We ran binary-encounter-Bethe (BEB) theory on Hartree-Fock orbitals with an ωB97M-V threshold on gaseous GeH2(CF3) (name: dihydrido(trifluoromethyl)germanium) (remark: not checked against measurements) and found that its σ_max (total electron-impact ionization) is 7.83 Å² and its electron kinetic energy at the ionisation cross-section peak (E_peak) is 93 eV.
When gaseous TaCl5(NCMe) (name: (acetonitrile)pentachlorotantalum) is calculated with binary-encounter-Bethe (BEB) theory on Hartree-Fock orbitals with an ωB97M-V threshold (remark: not checked against measurements; its ionization threshold is unsure; Hartree-Fock's electronic state may differ from DFT's), the σ_max (total electron-impact ionization) is 24.7 Å² and the electron kinetic energy at the ionisation cross-section peak (E_peak) is 74 eV.
When gaseous BCl2(NEtMe) (name: dichloro(ethylmethylamino)borane) is calculated with binary-encounter-Bethe (BEB) theory on Hartree-Fock orbitals with an ωB97M-V threshold (remark: not checked against measurements), the σ_max (total electron-impact ionization) is 17.4 Å² and the electron kinetic energy at the ionisation cross-section peak (E_peak) is 76 eV.
When gaseous TaI3 (name: tantalum triiodide) is calculated with binary-encounter-Bethe (BEB) theory on Hartree-Fock orbitals with an ωB97M-V threshold (remark: not checked against measurements; Hartree-Fock's electronic state may differ from DFT's; a ground state's spin is unsure), the σ_max (total electron-impact ionization) is 19.8 Å² and the electron kinetic energy at the ionisation cross-section peak (E_peak) is 56 eV.
When gaseous MnH(CO)4 (name: tetracarbonylhydridomanganese) is calculated with binary-encounter-Bethe (BEB) theory on Hartree-Fock orbitals with an ωB97M-V threshold (remark: not checked against measurements; Hartree-Fock's electronic state may differ from DFT's), the σ_max (total electron-impact ionization) is 14.1 Å² and the electron kinetic energy at the ionisation cross-section peak (E_peak) is 98 eV.
When gaseous BCl2(NH2) (name: aminodichloroborane) is calculated with binary-encounter-Bethe (BEB) theory on Hartree-Fock orbitals with an ωB97M-V threshold (remark: not checked against measurements), the σ_max (total electron-impact ionization) is 10.1 Å² and the electron kinetic energy at the ionisation cross-section peak (E_peak) is 74 eV.
We ran binary-encounter-Bethe (BEB) theory on Hartree-Fock orbitals with an ωB97M-V threshold on gaseous SnMe3(iPr) (name: isopropyltrimethyltin) (remark: not checked against measurements) and found that its σ_max (total electron-impact ionization) is 21.1 Å² and its electron kinetic energy at the ionisation cross-section peak (E_peak) is 70 eV.
We ran binary-encounter-Bethe (BEB) theory on Hartree-Fock orbitals with an ωB97M-V threshold on gaseous Ru(allyl)Cl(CO)3 (name: (allyl)tricarbonylchlororuthenium) (remark: not checked against measurements; Hartree-Fock's electronic state may differ from DFT's) and found that its σ_max (total electron-impact ionization) is 22.1 Å² and its electron kinetic energy at the ionisation cross-section peak (E_peak) is 84 eV.
We ran binary-encounter-Bethe (BEB) theory on Hartree-Fock orbitals with an ωB97M-V threshold on gaseous MgCl(NHMe) (name: chloro(methylamido)magnesium) (remark: not checked against measurements) and found that its σ_max (total electron-impact ionization) is 11.3 Å² and its electron kinetic energy at the ionisation cross-section peak (E_peak) is 68 eV.
We ran binary-encounter-Bethe (BEB) theory on Hartree-Fock orbitals with an ωB97M-V threshold on gaseous TiI4 (name: titanium tetraiodide) (remark: not checked against measurements; Hartree-Fock's electronic state may differ from DFT's) and found that its σ_max (total electron-impact ionization) is 23.4 Å² and its electron kinetic energy at the ionisation cross-section peak (E_peak) is 56 eV.
We ran binary-encounter-Bethe (BEB) theory on Hartree-Fock orbitals with an ωB97M-V threshold on gaseous Zr(NH2) (name: amidozirconium) (remark: not checked against measurements; Hartree-Fock's electronic state may differ from DFT's; a ground state's spin is unsure) and found that its σ_max (total electron-impact ionization) is 9.00 Å² and its electron kinetic energy at the ionisation cross-section peak (E_peak) is 52 eV.
We ran binary-encounter-Bethe (BEB) theory on Hartree-Fock orbitals with an ωB97M-V threshold on gaseous PtF (name: platinum monofluoride) (remark: not checked against measurements; its ionization threshold is unsure; Hartree-Fock's electronic state may differ from DFT's) and found that its σ_max (total electron-impact ionization) is 7.31 Å² and its electron kinetic energy at the ionisation cross-section peak (E_peak) is 88 eV.
We ran binary-encounter-Bethe (BEB) theory on Hartree-Fock orbitals with an ωB97M-V threshold on gaseous WHF5 (name: pentafluorohydridotungsten) (remark: not checked against measurements; Hartree-Fock's electronic state may differ from DFT's) and found that its σ_max (total electron-impact ionization) is 8.27 Å² and its electron kinetic energy at the ionisation cross-section peak (E_peak) is 123 eV.
When gaseous GaCl3(SMe2) (name: trichloro(dimethyl sulfide)gallium) is calculated with binary-encounter-Bethe (BEB) theory on Hartree-Fock orbitals with an ωB97M-V threshold (remark: not checked against measurements), the σ_max (total electron-impact ionization) is 20.2 Å² and the electron kinetic energy at the ionisation cross-section peak (E_peak) is 73 eV.
We ran binary-encounter-Bethe (BEB) theory on Hartree-Fock orbitals with an ωB97M-V threshold on gaseous WCp (name: (cyclopentadienyl)tungsten) (remark: not checked against measurements; Hartree-Fock's electronic state may differ from DFT's; a ground state's spin is unsure; a structure keeps a stray imaginary mode) and found that its σ_max (total electron-impact ionization) is 17.7 Å² and its electron kinetic energy at the ionisation cross-section peak (E_peak) is 64 eV.
When gaseous BCl3(NH3) (name: amminetrichloroboron) is calculated with binary-encounter-Bethe (BEB) theory on Hartree-Fock orbitals with an ωB97M-V threshold (remark: not checked against measurements), the σ_max (total electron-impact ionization) is 14.1 Å² and the electron kinetic energy at the ionisation cross-section peak (E_peak) is 72 eV.
We ran binary-encounter-Bethe (BEB) theory on Hartree-Fock orbitals with an ωB97M-V threshold on gaseous ZnMe(NMe2) (name: (dimethylamido)(methyl)zinc) (remark: not checked against measurements) and found that its σ_max (total electron-impact ionization) is 13.9 Å² and its electron kinetic energy at the ionisation cross-section peak (E_peak) is 77 eV.
When gaseous AlH3(NHMe2) (name: (dimethylamine)trihydridoaluminium) is calculated with binary-encounter-Bethe (BEB) theory on Hartree-Fock orbitals with an ωB97M-V threshold (remark: not checked against measurements), the σ_max (total electron-impact ionization) is 12.2 Å² and the electron kinetic energy at the ionisation cross-section peak (E_peak) is 67 eV.
When gaseous SiOCl2 (name: dichlorooxosilicon) is calculated with binary-encounter-Bethe (BEB) theory on Hartree-Fock orbitals with an ωB97M-V threshold, the σ_max (total electron-impact ionization) is 9.69 Å².
We ran binary-encounter-Bethe (BEB) theory on Hartree-Fock orbitals with an ωB97M-V threshold on gaseous TiCl3I (name: trichloroiodotitanium) (remark: not checked against measurements; Hartree-Fock's electronic state may differ from DFT's) and found that its σ_max (total electron-impact ionization) is 16.6 Å² and its electron kinetic energy at the ionisation cross-section peak (E_peak) is 68 eV.
We ran binary-encounter-Bethe (BEB) theory on Hartree-Fock orbitals with an ωB97M-V threshold on gaseous Ir(C4H6) (name: (butadiene)iridium) (remark: not checked against measurements; Hartree-Fock's electronic state may differ from DFT's) and found that its σ_max (total electron-impact ionization) is 16.1 Å² and its electron kinetic energy at the ionisation cross-section peak (E_peak) is 71 eV.
We ran binary-encounter-Bethe (BEB) theory on Hartree-Fock orbitals with an ωB97M-V threshold on gaseous GaCl(OH2) (name: aquachlorogallium) (remark: not checked against measurements) and found that its σ_max (total electron-impact ionization) is 8.77 Å² and its electron kinetic energy at the ionisation cross-section peak (E_peak) is 72 eV.
When gaseous InBr3(SMe2) (name: tribromo(dimethyl sulfide)indium) is calculated with binary-encounter-Bethe (BEB) theory on Hartree-Fock orbitals with an ωB97M-V threshold (remark: not checked against measurements), the σ_max (total electron-impact ionization) is 24.3 Å² and the electron kinetic energy at the ionisation cross-section peak (E_peak) is 66 eV.
When gaseous BiI (name: bismuth monoiodide) is calculated with binary-encounter-Bethe (BEB) theory on Hartree-Fock orbitals with an ωB97M-V threshold (remark: not checked against measurements), the σ_max (total electron-impact ionization) is 11.1 Å² and the electron kinetic energy at the ionisation cross-section peak (E_peak) is 48 eV.
When gaseous MoHCl4 (name: tetrachlorohydridomolybdenum) is calculated with binary-encounter-Bethe (BEB) theory on Hartree-Fock orbitals with an ωB97M-V threshold (remark: not checked against measurements; Hartree-Fock's electronic state may differ from DFT's), the σ_max (total electron-impact ionization) is 16.1 Å² and the electron kinetic energy at the ionisation cross-section peak (E_peak) is 74 eV.
We ran binary-encounter-Bethe (BEB) theory on Hartree-Fock orbitals with an ωB97M-V threshold on gaseous SnMe3(CF3) (name: trimethyl(trifluoromethyl)tin) (remark: not checked against measurements) and found that its σ_max (total electron-impact ionization) is 16.2 Å² and its electron kinetic energy at the ionisation cross-section peak (E_peak) is 83 eV.
When gaseous WO2Br (name: bromodioxotungsten) is calculated with binary-encounter-Bethe (BEB) theory on Hartree-Fock orbitals with an ωB97M-V threshold (remark: not checked against measurements; Hartree-Fock's electronic state may differ from DFT's), the σ_max (total electron-impact ionization) is 9.77 Å² and the electron kinetic energy at the ionisation cross-section peak (E_peak) is 82 eV.
We ran binary-encounter-Bethe (BEB) theory on Hartree-Fock orbitals with an ωB97M-V threshold on gaseous HfPhCl3 (name: trichloro(phenyl)hafnium) (remark: not checked against measurements; Hartree-Fock's electronic state may differ from DFT's) and found that its σ_max (total electron-impact ionization) is 24.5 Å² and its electron kinetic energy at the ionisation cross-section peak (E_peak) is 73 eV.
We ran binary-encounter-Bethe (BEB) theory on Hartree-Fock orbitals with an ωB97M-V threshold on gaseous Mo(tBu)F5 (name: (tert-butyl)pentafluoromolybdenum) (remark: not checked against measurements; Hartree-Fock's electronic state may differ from DFT's) and found that its σ_max (total electron-impact ionization) is 17.2 Å² and its electron kinetic energy at the ionisation cross-section peak (E_peak) is 101 eV.
We ran binary-encounter-Bethe (BEB) theory on Hartree-Fock orbitals with an ωB97M-V threshold on gaseous SeMe(NHMe) (name: methyl(methylamido)selenium) (remark: not checked against measurements) and found that its σ_max (total electron-impact ionization) is 12.3 Å² and its electron kinetic energy at the ionisation cross-section peak (E_peak) is 70 eV.
When gaseous TaMeCl3 (name: trichloro(methyl)tantalum) is calculated with binary-encounter-Bethe (BEB) theory on Hartree-Fock orbitals with an ωB97M-V threshold (remark: not checked against measurements; Hartree-Fock's electronic state may differ from DFT's), the σ_max (total electron-impact ionization) is 16.1 Å² and the electron kinetic energy at the ionisation cross-section peak (E_peak) is 72 eV.
When gaseous BH2F (name: fluoroborane) is calculated with binary-encounter-Bethe (BEB) theory on Hartree-Fock orbitals with an ωB97M-V threshold (remark: not checked against measurements), the σ_max (total electron-impact ionization) is 3.35 Å² and the electron kinetic energy at the ionisation cross-section peak (E_peak) is 92 eV.